Simulation summary

Formula  Symmetry  System  Method  Remark  Volume per atom [Å^3/atom]
orthorhombic Pb2ZrTiO6  Pmm2, #25  (001) biaxial strain, ε = -0.75%  MACE-MPA-0 (machine-learned potential)  doubtful: it relaxed to a cell whose proportions differ from the given one's by over 8%  14.9